[r²SCAN] Pd15P2 (R-3, rhombohedral): energy released upon reaction with solid S = 1.08 eV/atom